Calculated properties

Task: estimate the HSE06 result for Cu2S (P43212).
Answer: magnetization M 0.0 μ_B/atom

Q: What does r2SCAN give for Cu2Co2Ti3Sb4 (R3m) (remark: the magnetic order is undecided)?
A: The magnetization M is 0.0 μ_B/atom.

Task: estimate the PBE0 result for Ti2ScRbO6 (R-3).
Answer: magnetization M 0.0 μ_B/atom

Task: estimate the LDA result for PdMgI4 (P-1).
Answer: magnetization M 0.0 μ_B/atom

Task: estimate the r²SCAN+rVV10 result for Bi3LaSr3 (P213).
Answer: magnetization M 0.0 μ_B/atom

Q: What does r²SCAN+rVV10 give for ZnLiPSe4 (I-4)?
A: The magnetization M is 0.0 μ_B/atom.

Task: estimate the r2SCAN result for Y3Pd7Au2 (I4/mmm).
Answer: magnetization M 0.0 μ_B/atom

Q: What does r2SCAN give for TiNiSi (F-43m)?
A: The magnetization M is 0.0 μ_B/atom.

Task: estimate the r²SCAN+rVV10 result for Cu3K3P2 (R-3m).
Answer: magnetization M 0.0 μ_B/atom

Task: estimate the PBEsol result for Cs2RbBi2NbV2O12 (C2/c).
Answer: magnetization M 0.0 μ_B/atom

Q: What does r2SCAN give for PdSi3P4 (P-43m)?
A: The magnetization M is 0.0 μ_B/atom.

Q: What does r2SCAN give for ZrMoSn (I4/mmm)?
A: The magnetization M is 0.0 μ_B/atom.